Q: What does binary-encounter-Bethe (BEB) theory on Hartree-Fock orbitals with an ωB97M-V threshold give for gaseous GeH3(SiH3) (name: (silyl)germane) (remark: not checked against measurements)?
A: The σ_ion (total, electron impact, 100 eV) is 8.30 Å², the σ_ion (total, electron impact, 200 eV) is 6.07 Å², the σ_ion (total, electron impact, 500 eV) is 3.33 Å² and the σ_ion (total, electron impact, 1000 eV) is 1.97 Å².

Q: What does binary-encounter-Bethe (BEB) theory on Hartree-Fock orbitals with an ωB97M-V threshold give for gaseous TaCl4(OiPr) (name: tetrachloro(isopropoxo)tantalum) (remark: not checked against measurements; Hartree-Fock's electronic state may differ from DFT's)?
A: The σ_ion (total, electron impact, 100 eV) is 23.5 Å², the σ_ion (total, electron impact, 200 eV) is 18.7 Å², the σ_ion (total, electron impact, 500 eV) is 11.0 Å² and the σ_ion (total, electron impact, 1000 eV) is 6.68 Å².

Task: estimate the binary-encounter-Bethe (BEB) theory on Hartree-Fock orbitals with an ωB97M-V threshold result for gaseous RhClBr (name: bromochlororhodium) (remark: not checked against measurements; Hartree-Fock's electronic state may differ from DFT's).
Answer: σ_ion (total, electron impact, 100 eV) 11.2 Å², σ_ion (total, electron impact, 200 eV) 8.81 Å², σ_ion (total, electron impact, 500 eV) 5.17 Å² and σ_ion (total, electron impact, 1000 eV) 3.13 Å²

Task: estimate the binary-encounter-Bethe (BEB) theory on Hartree-Fock orbitals with an ωB97M-V threshold result for gaseous GaFI2 (name: fluorodiiodogallium) (remark: not checked against measurements).
Answer: σ_ion (total, electron impact, 100 eV) 12.1 Å², σ_ion (total, electron impact, 200 eV) 9.43 Å², σ_ion (total, electron impact, 500 eV) 5.59 Å² and σ_ion (total, electron impact, 1000 eV) 3.45 Å²

Q: What does binary-encounter-Bethe (BEB) theory on Hartree-Fock orbitals with an ωB97M-V threshold give for gaseous SbOF2 (name: difluorooxoantimony) (remark: not checked against measurements)?
A: The σ_ion (total, electron impact, 100 eV) is 6.26 Å², the σ_ion (total, electron impact, 200 eV) is 5.54 Å², the σ_ion (total, electron impact, 500 eV) is 3.55 Å² and the σ_ion (total, electron impact, 1000 eV) is 2.23 Å².

Q: What does binary-encounter-Bethe (BEB) theory on Hartree-Fock orbitals with an ωB97M-V threshold give for gaseous GeF(NH2) (name: amidofluorogermanium) (remark: not checked against measurements)?
A: The σ_ion (total, electron impact, 100 eV) is 6.35 Å², the σ_ion (total, electron impact, 200 eV) is 5.22 Å², the σ_ion (total, electron impact, 500 eV) is 3.16 Å² and the σ_ion (total, electron impact, 1000 eV) is 1.94 Å².

Q: What does binary-encounter-Bethe (BEB) theory on Hartree-Fock orbitals with an ωB97M-V threshold give for gaseous Ta(O)Me3 (name: trimethyloxotantalum) (remark: not checked against measurements; Hartree-Fock's electronic state may differ from DFT's)?
A: The σ_ion (total, electron impact, 100 eV) is 14.3 Å², the σ_ion (total, electron impact, 200 eV) is 11.4 Å², the σ_ion (total, electron impact, 500 eV) is 6.78 Å² and the σ_ion (total, electron impact, 1000 eV) is 4.13 Å².

Task: estimate the binary-encounter-Bethe (BEB) theory on Hartree-Fock orbitals with an ωB97M-V threshold result for gaseous WO2Me2 (name: dimethyldioxotungsten) (remark: not checked against measurements; Hartree-Fock's electronic state may differ from DFT's).
Answer: σ_ion (total, electron impact, 100 eV) 11.9 Å², σ_ion (total, electron impact, 200 eV) 9.90 Å², σ_ion (total, electron impact, 500 eV) 6.03 Å² and σ_ion (total, electron impact, 1000 eV) 3.71 Å²

Q: What does binary-encounter-Bethe (BEB) theory on Hartree-Fock orbitals with an ωB97M-V threshold give for gaseous WCl6 (name: tungsten hexachloride) (remark: not checked against measurements; Hartree-Fock's electronic state may differ from DFT's)?
A: The σ_ion (total, electron impact, 100 eV) is 20.9 Å², the σ_ion (total, electron impact, 200 eV) is 16.4 Å², the σ_ion (total, electron impact, 500 eV) is 9.48 Å² and the σ_ion (total, electron impact, 1000 eV) is 5.71 Å².

Q: What does binary-encounter-Bethe (BEB) theory on Hartree-Fock orbitals with an ωB97M-V threshold give for gaseous LaCl3(NH3) (name: amminetrichlorolanthanum) (remark: not checked against measurements; Hartree-Fock's electronic state may differ from DFT's)?
A: The σ_ion (total, electron impact, 100 eV) is 16.9 Å², the σ_ion (total, electron impact, 200 eV) is 13.1 Å², the σ_ion (total, electron impact, 500 eV) is 7.50 Å² and the σ_ion (total, electron impact, 1000 eV) is 4.50 Å².

Q: What does binary-encounter-Bethe (BEB) theory on Hartree-Fock orbitals with an ωB97M-V threshold give for gaseous ZnCl(hfac) (name: chloro(hexafluoroacetylacetonato)zinc) (remark: not checked against measurements)?
A: The σ_ion (total, electron impact, 100 eV) is 19.4 Å², the σ_ion (total, electron impact, 200 eV) is 17.6 Å², the σ_ion (total, electron impact, 500 eV) is 11.7 Å² and the σ_ion (total, electron impact, 1000 eV) is 7.49 Å².

Q: What does binary-encounter-Bethe (BEB) theory on Hartree-Fock orbitals with an ωB97M-V threshold give for gaseous [GaH3]2 (name: gallium trihydride dimer) (remark: not checked against measurements)?
A: The σ_ion (total, electron impact, 100 eV) is 7.83 Å², the σ_ion (total, electron impact, 200 eV) is 6.35 Å², the σ_ion (total, electron impact, 500 eV) is 4.03 Å² and the σ_ion (total, electron impact, 1000 eV) is 2.60 Å².

Q: What does binary-encounter-Bethe (BEB) theory on Hartree-Fock orbitals with an ωB97M-V threshold give for gaseous SiCl3(OH) (name: trichloro(hydroxy)silane) (remark: not checked against measurements)?
A: The σ_ion (total, electron impact, 100 eV) is 12.3 Å², the σ_ion (total, electron impact, 200 eV) is 9.80 Å², the σ_ion (total, electron impact, 500 eV) is 5.74 Å² and the σ_ion (total, electron impact, 1000 eV) is 3.47 Å².

Task: estimate the binary-encounter-Bethe (BEB) theory on Hartree-Fock orbitals with an ωB97M-V threshold result for gaseous AlCl2(OSiMe3) (name: dichloro(trimethylsiloxo)aluminium) (remark: not checked against measurements).
Answer: σ_ion (total, electron impact, 100 eV) 20.5 Å², σ_ion (total, electron impact, 200 eV) 16.1 Å², σ_ion (total, electron impact, 500 eV) 9.34 Å² and σ_ion (total, electron impact, 1000 eV) 5.63 Å²

Task: estimate the binary-encounter-Bethe (BEB) theory on Hartree-Fock orbitals with an ωB97M-V threshold result for gaseous MoO2Br2 (name: dibromodioxomolybdenum) (remark: not checked against measurements; Hartree-Fock's electronic state may differ from DFT's).
Answer: σ_ion (total, electron impact, 100 eV) 12.6 Å², σ_ion (total, electron impact, 200 eV) 10.2 Å², σ_ion (total, electron impact, 500 eV) 6.09 Å² and σ_ion (total, electron impact, 1000 eV) 3.73 Å²

Q: What does binary-encounter-Bethe (BEB) theory on Hartree-Fock orbitals with an ωB97M-V threshold give for gaseous TeO2Cl (name: chlorodioxotellurium) (remark: not checked against measurements)?
A: The σ_ion (total, electron impact, 100 eV) is 9.03 Å², the σ_ion (total, electron impact, 200 eV) is 7.39 Å², the σ_ion (total, electron impact, 500 eV) is 4.43 Å² and the σ_ion (total, electron impact, 1000 eV) is 2.71 Å².